First-principles data

r²SCAN molecular dynamics predicts that the recoil ejection of Mo from the surface of clean Mo(110) + 10.7 H/nm² (outward kick perpendicular to the surface on the Mo atom (10 Mo-Mo plus 3 Mo-H surface bonds, 1.06 Å below the top atom), 0.84 nm² supercell at 0 K, one trajectory after 8.651 eV recoil) has a PE gain (t = 134.95 fs) of 7.44 eV, a PE gain (t = 176.72 fs) of 7.65 eV and a PE gain (t = 229.45 fs) of 7.74 eV.
r²SCAN molecular dynamics gives the recoil ejection of HfF from the surface of reconstructed clean monoclinic HfO₂(001) in which each replaced O then gave way to 2 F, at 11.4 per nm² (22.13 eV outward normal kick, whole HfF moiety with shared ligands, anchored by 3 Hf-O, 3 Hf-F and 1 F-Hf bonds, Hf 1.41 Å below the highest atom, 1.06 nm² cell, 0 K, 1 trajectory) (remark: may be off, as the trajectory didn't conserve energy well) a PE gain (t = 117.57 fs) of 11.29 eV, a PE gain (t = 142.71 fs) of 11.67 eV, a PE gain (t = 169.12 fs) of 12.89 eV, a PE gain (t = 202.34 fs) of 12.47 eV, a PE gain (t = 242 fs) of 15.02 eV and a PE gain (t = 278.97 fs) of 14.19 eV.
r²SCAN molecular dynamics gives one impact of a neutral 35 eV Ar atom on clean Si(100)-p(2×2) asymmetric-dimer surface after addition of 13.5 F/nm² (normal impact, in-plane distance from the aim point 0.72 Å for F (height 1.0 Å) and 1.81 Å for Si (depth 0.2 Å), sample at 0 K, depths referenced to the topmost host atom, negative outward) (remark: one trajectory, not a mean) a PE gain (t = 32.2 fs) of 7.81 eV, a PE gain (t = 42.5 fs) of 14.01 eV, a PE gain (t = 77.8 fs) of 19.38 eV, a PE gain (t = 129.4 fs) of 24.79 eV, a PE gain (t = 198.4 fs) of 19.83 eV and a PE gain (t = 258.4 fs) of 18.01 eV.
r²SCAN molecular dynamics gives one impact of a neutral 25 eV He atom on W(100) without adsorbates (normal incidence, impact parameters 1.86 and 1.99 Å to two top-layer W atoms, slab at 0 K, depth measured from the topmost host atom, positive inward) (remark: one trajectory, not a mean) a PE gain (t = 0.4 fs) of 0.07 eV, a PE gain (t = 2.3 fs) of 0.22 eV, a PE gain (t = 4.1 fs) of 0.60 eV, a PE gain (t = 6 fs) of 1.40 eV, a PE gain (t = 8 fs) of 3.00 eV and a PE gain (t = 10 fs) of 5.64 eV.
r²SCAN molecular dynamics gives the recoil ejection of Si(OH) from the surface of reconstructed OH-terminated a-SiO₂ surface (individual trajectory after a 25.65 eV surface-normal kick toward the vacuum on Si(OH) as a whole, linked to the slab by 3 Si–O bonds, its Si located 1.69 Å below the uppermost atom, 1.45 nm² cell at 0 K) (remark: a learned potential made the glass) a PE gain (t = 5.13 fs) of 2.92 eV, a PE gain (t = 10.38 fs) of 7.54 eV, a PE gain (t = 17.06 fs) of 11.34 eV, a PE gain (t = 24.55 fs) of 13.90 eV, a PE gain (t = 33.16 fs) of 15.98 eV and a PE gain (t = 43.54 fs) of 17.04 eV.
r²SCAN molecular dynamics predicts that the recoil ejection of Br from the surface of clean Al(111) + 4.8 Br/nm² (0.83 nm² slab at 0 K, outermost Br with 1 bond to substrate Al, launched at 3.912 eV along the outward normal, single run) has a PE gain (t = 194 fs) of 2.29 eV and a PE gain (t = 271.92 fs) of 2.34 eV.
r²SCAN molecular dynamics predicts that one impact of a neutral 25 eV Ar atom on β-Si₃N₄(0001), 6.0 nm⁻² NH₂ + 6.0 nm⁻² NH, + 5.3 nm⁻² HCl (incident along the normal, on a line that passes 1.56 Å from Cl 2.5 Å above the top and 0.60 Å from H 0.7 Å above the top, slab at 0 K, depths below the host's highest atom, negative above it) (remark: one trajectory, not a mean) has a PE gain (t = 1.2 fs) of -0.01 eV, a PE gain (t = 7.1 fs) of 0.10 eV, a PE gain (t = 13 fs) of 0.80 eV, a PE gain (t = 19 fs) of 3.11 eV, a PE gain (t = 25.3 fs) of 4.68 eV and a PE gain (t = 32.1 fs) of 2.25 eV.
r²SCAN molecular dynamics gives the recoil ejection of AlF from the surface of fluorinated α-Al₂O₃(11̄02) with 8.2 terminal F and 8.2 bridging F per nm² (15.79 eV recoil of AlF as a whole along the outward surface normal, with 3 Al-O and 2 Al-F bonds to the surface and Al 1.57 Å below the highest atom, 1.22 nm² cell, 0 K, single trajectory) a PE gain (t = 6.67 fs) of 1.04 eV, a PE gain (t = 13.58 fs) of 2.78 eV, a PE gain (t = 21.04 fs) of 4.56 eV, a PE gain (t = 28.03 fs) of 6.18 eV, a PE gain (t = 37.32 fs) of 7.69 eV and a PE gain (t = 47.78 fs) of 8.85 eV.